crystal & case & theory & remark & mean internuclear distance r of the bonds taking part in the stretch [angstrom] \\
\hline
bare Si(001) slab with the (2×1) reconstruction & band of the Si-H stretch of SiH bonded to two Si and Sn (one mode per cell) at the reacting site after the step SiH4(g) → SiH3* + H* (at the two atoms of one dimer (bare Si and bare Sn)), 2.4 nm² cell & rev-vdW-DF2 & the product may have lower forms & 1.506 \\
α-cristobalite SiO2(101) with 4.9 single silanols per nm² & band of the antisymmetric C-H stretch of CH3 bonded to O (6 modes per cell) at the reacting site after the step O-H* + Hf(OMe)4 → O-Hf(OMe)3* + MeOH, 1.6 nm² cell & rev-vdW-DF2 & the product may have lower forms & 1.104 \\